Computed values

formula; symmetry; system; method; E(first peak) − E(first inflection) [eV]
monoclinic CuRuO₂ (copper ruthenium oxide); P2₁/m, #11; element: O, hole: whole; r2SCAN; 2.2